Calculated properties

- HfTi2ZrO8 [Amm2]: PBEsol (remark: doubtful: the cell and its end members may not have kept one structure) energy relative to the composition-weighted average of Hf3ZrO8 and Ti3ZrO8 in their Amm2 forms 44.19 meV/atom